Crystal  System  Theory  Remark  Result
Mn in place of Al, Ga or In at the interface of In0.5Al0.5As on In0.5Ga0.5As(001)  1.44×10¹⁴ per cm²  HSE06  -  segregation energy (from the interior of In0.5Ga0.5As) 0.02 eV; segregation energy (from the interior of In0.5Al0.5As) -0.07 eV; partition energy (inside In0.5Al0.5As less inside In0.5Ga0.5As) 0.09 eV
Ga in place of Si at the interface of ZrSi(001) on Si(111)  0.49×10¹⁴ per cm²  r2SCAN  the contact is strongly strained; an idealized interface; this method failed its lab check  segregation energy (from the interior of Si) -0.83 eV; segregation energy (from the interior of ZrSi) -0.73 eV
SiO2/Si(111):Ga_Si, interface site, graded model  at a coverage of 0.49 × 10¹⁴ atoms cm⁻²  r2SCAN  an idealized interface; this method failed its lab check  segregation energy (from the interior of Si) -0.01 eV
substitutional S on Ge or Si sites at the Si/Si0.75Ge0.25(001) heterointerface  at a coverage of 1.66 × 10¹⁴ atoms cm⁻²  HSE06  the alloy is an ordered stand-in  segregation energy (from the interior of Si0.75Ge0.25) 0.01 eV; segregation energy (from the interior of Si) -0.06 eV; partition energy (inside Si less inside Si0.75Ge0.25) 0.07 eV